First-principles data

HfTiN$_2$O (I4mm), +1.6% equibiaxial strain in (110) / HSE12 / calculated E$_g$ 2.46 eV
Cu2SnSiAs4 (I-42m) / mTASK / calculated E$_g$ 0.00 eV